Simulation summary

| Crystal | Space group | System | Theory | Remark | Highest zone-center phonon [cm-1] |
|---|---|---|---|---|---|
| Bi₂AgLa | P4/nmm | - | PET-OMat-S (machine-learned potential) | without LO-TO splitting | 117 |
| TiGeO4 | I-4m2 | +2% biaxial strain in the (001) plane | r2SCAN | without LO-TO splitting | 713 |